{"compound": "(010) Mo₃CoNi₂Si₃ surface", "space_group": "Imm2, No. 44", "system": "8.1 Å film", "method": "DFT (LDA)", "work function [eV]": 5.0}
{"compound": "Hf₄Te₃SH₄Br₄", "space_group": "R3m, No. 160", "method": "r2SCAN+rVV10", "remark": "doubtful: it includes the strain energy of another functional's geometry", "energy of mixing from HfSHBr and HfTeHBr in the R3m structure [meV/atom]": 2.308}